Computed values

Si (Fd-3m), ordered alloy with Sn on 1 of 32 Si sites, neutral Si31Sn cell of symmetry I-43m, in shear on (111) along [11-2], other stresses relaxed by PBEsol (remark: not checked against measurements; earlier instabilities weren't tested) => ideal shear strength (ISS) taken as the first peak in true stress 6.30 GPa, engineering shear strain at peak shear stress 28 %, relative change in ideal shear strength τ_max vs. the pure host -5.9 %
aluminium nitride (AlN) (P6_3mc, hexagonal), wurtzite structure, in shear on (11-22) along [-1-123], other stresses relaxed by HSE06 on r2SCAN geometries (remark: the same calculation in r2SCAN missed its lab check) => theoretical strength in shear τth (estimated at the strain of the r²SCAN stress peak) 21.6 GPa